When smithsonite (ZnCO3) [R-3c] is calculated with HSE, the calculated band-gap energy is 5.8 eV.